Formula	Symmetry	System	Theory	Remark	Result
monoclinic AlPSe4	No. 5	neutral antisite Se on the P sublattice, periodic cell with 36 atoms	rev-vdW-DF2	-	calculated largest eigenvalue gap in the neighborhood of the Fermi level 0.891 eV; calculated E_LUMO − E_HOMO 0.047 eV
tetragonal SrCaPBr	No. 123	-	SevenNet-l3i5 (machine-learned potential)	-	atomic volume 28.7 Å³/atom
In3Sr	P63/mmc	(0001) surface, 7.5 Å film	GGA-PBE	doubtful: it includes the strain energy of another functional's geometry	surface formation energy 0.46 J m⁻²
PtCoOSe	R3m	(11-20) surface, 9.4 Å film	revPBE	doubtful: it includes the strain energy of another functional's geometry	surface formation energy 0.35 J m⁻²
rhombohedral TiInO3	No. 161	-	SevenNet-0 (machine-learned potential)	-	atomic volume 11.9 Å³/atom
ordered Sn0.5Si0.5O2	-	film with its surfaces parallel to the (100) planes, thickness ≈ 9 Å, indices referred to the ordered cell	r2SCAN+rVV10	-	calculated smallest direct gap 2.368 eV
GaSn	-	(100) film, about 11 Å thick	PW91	-	average DOS within approximately ±0.2 eV of the Fermi level 0.501 states/eV per atom
tetragonal Ca2CuO2Cl2 (calcium copper oxychloride)	No. 139	(100) facet, 9.6 Å thick	MACE-MPA-0 (machine-learned potential)	-	surface formation energy 0.81 J m⁻²
beta-LiPb(110) slab	No. 221	12.4 Å thick	PBE+D3	doubtful: it includes the strain energy of another functional's geometry	surface formation energy 0.65 J m⁻²
tetragonal KNa2AsO4	No. 121	substitutional Si impurity at the As site, substitution level 1/4	GGA-PBEsol	-	ΔE_sub -1.80 eV
MgSnGe2O4	-	sheet	r²SCAN	doubtful: the cell and its end members may not have kept one structure	mixing enthalpy ΔH_mix with respect to MgSn3O4 and MgGe3O4 in the same 2D structure -2.986 meV/atom
MgLu	-	(11-20) film, about 10 Å thick	PW91	-	average DOS within approximately ±0.2 eV of the Fermi level 1.385 states/eV per atom
monoclinic YScTa2O8	No. 3	neutral Sc self-interstitial, relative to the pure elements, supercell of 24 atoms	MACE-MPA-0 (machine-learned potential)	-	formation enthalpy 1.91 eV
monoclinic AlIn2Ga5As8	No. 8	-	r²SCAN	-	CBM effective mass 0.05 mₑ
hexagonal NaSnN	No. 186	substitutional Sb impurity at the Sn site, substitution level 1/8	GGA-PBEsol	-	ΔE_sub 1.00 eV
rhombohedral Ba2PCl	No. 166	-	HSE06@PBE	-	calculated VBM–CBM gap 1.93 eV
orthorhombic HfTiGe2Si2	No. 22	substitutional Ta impurity at the Ti site, substitution level 1/6	r²SCAN	-	average DOS within approximately ±0.4 eV of the Fermi level 0.301 states/eV per atom
rhombohedral BiSbSe3	No. 160	freestanding sheet, 3-layer slab	MS2	doubtful	electron affinity 4.94 eV
trigonal WSSe	No. 164	-	r²SCAN	-	direction-averaged hole mass m_h (harmonic mean) 0.707 mₑ
trigonal Ca3Ag3P2Bi	No. 143	substitutional Ge impurity at the P site (next to 3 Ag and 6 Ca), substitution level 1/6	PET-OMAD-S (machine-learned potential)	-	ΔE_sub 1.03 eV
tetragonal Bi2O2Se (bismuth oxyselenide)	No. 139	(101) facet, 3.7 Å thick	GGA-PBE	-	surface formation energy 0.29 J m⁻²
monoclinic HfZr2GeO8	No. 6	neutral Li interstitial, relative to the pure elements, supercell of 24 atoms	r²SCAN	doubtful: it includes the strain energy of another functional's geometry	formation enthalpy -0.16 eV
orthorhombic Sn2SiGeO8	No. 47	-	WC	-	direction-averaged hole mass m_h (harmonic mean) 1.694 mₑ
FeB-type titanium monosilicide(001) slab	No. 62	10.0 Å thick	GGA-PBE	-	surface formation energy 2.41 J m⁻²